Computed values

HSE03+SOC gives Rb2TeSeS4 in P1, triclinic (+2.4% axial strain in the [001] direction) a calculated band gap Eg of 1.8 eV.

DFT-HSE06 predicts that CuIn5 in P4/mmm, tetragonal (biaxially strained by -1.5% in the (100) plane) has a calculated band gap Eg of 0.0 eV.